| formula | case | functional | remark | result |
|---|---|---|---|---|
| gas-phase reaction MoH2Cp2 + Si(OCH3)(OSiH3)3 → MoH(OSi(OSiH3)3)Cp2 + CH4 | second reactant: a molecular model of a methoxy group; surface modeled: silica | r²SCAN-D4//ωB97X-D3(BJ) | not checked against measurements | transition-state enthalpy at 298 K (relative to the separated reactants, singlet path, step 2 of 2) 69.5 kJ/mol |
| the gas-phase reaction Ru(C2H5)Cp(CO)2 + Si(NH2)(OSiH3)3 → Ru(NHSi(OSiH3)3)Cp(CO)2 + C2H6 | second reactant: a molecular model of an amino group on oxide; surface modeled: silicon oxynitride | ωB97M-V//ωB97X-D3(BJ) | not checked against measurements | transition-state enthalpy at 298 K (relative to the separated reactants, singlet path, step 3 of 3) 30.0 kJ/mol |
| gas-phase ligand-exchange reaction RuHF4 + AlH3 → RuH2F3 + AlH2F | - | r²SCAN-D4//ωB97X-D3(BJ) (ωB97X-V for some structures) | not checked against measurements; the saddle lies below the separated products; part of the path wasn't followed, so the barrier may be higher | transition-state enthalpy at 298 K (relative to the separated reactants, quartet path) -140.3 kJ/mol |